{"formula": "pristine Si(001)(2×1)", "case": "band of the antisymmetric Si-H stretch of SiH3 bonded to Ge (2 modes per cell) at the reacting site after the step SiH4(g) → SiH3* + H* (at neighbouring atoms of two dimers in one row (bare Ge and bare Ge)), 2.4 nm² surface cell", "xc": "GGA-PBEsol", "remark": "the product may have lower forms", "mean harmonic wavenumber weighted by IR intensity [1/cm]": 2163}
{"formula": "a-SiO2 surface at a coverage of 4.1 OH/nm²", "case": "loss peak (mostly the O-H stretch of hydrogen-bonded OH bonded to Si; the lower in wavenumber of 2 such) in the infrared difference spectrum (after less before, reacting groups only, field normal to the surface, 20 cm-1 line width) of the step O-H* + SiMe3Cl → O-SiMe3* + HCl, 1.5 nm² surface cell", "xc": "r²SCAN+rVV10", "remark": "such values missed their lab check in r2SCAN+rVV10; one small patch, and a learned potential made the glass; the product may have lower forms", "ω_harm [1/cm]": 3512}